Wadsley–Roth VNb9O25, (100) surface plane, terminated by O over Nb (out of NbO), O (out of NbO2), half a layer of O, NbO (out of NbO2), O (out of NbO) and O by r2SCAN → vertical relaxation of surface oxygen (negative towards the centre of the slab) 0.26 angstrom
PrCuSb2 in P4/nmm, (101) surface, ending in Sb over CuSb by r2SCAN → vertical relaxation of surface antimony (negative towards the centre of the slab) -0.02 angstrom